Simulation summary

When corundum-type gallium oxide (external pressure of 2 GPa) is calculated with PBE0@PBE, the computed E_g^dir is 5.433 eV. As measured, Ga2O3 (corundum, R-3c) at ambient pressure has a smallest direct gap of 5.32 eV. When an atomically thin sheet of SnSe (tin selenide) is calculated with rSCAN, the computed E_g^dir is 2.740 eV.